Computed values

We ran r²SCAN on migration of the Y_Ga–V_Ga pair in zinc-blende GaP (space group No. 216) (path: the lowest for long-range travel, charge -3) (remark: not checked against measurements) and found that its migration barrier at a hydrostatic volume change of -1.5% is 2.531 eV, its migration barrier at a hydrostatic volume change of +1.5% is 2.524 eV, its migration barrier at -2% biaxial strain in the (001) plane in the most favourable orientation is 2.486 eV, its migration barrier at +2% biaxial strain in the (001) plane in the most favourable orientation is 2.446 eV, its migration barrier at -1% strain under uniaxial stress along [110] in the most favourable orientation is 2.514 eV and its migration barrier at +1% strain under uniaxial stress along [110] in the most favourable orientation is 2.519 eV.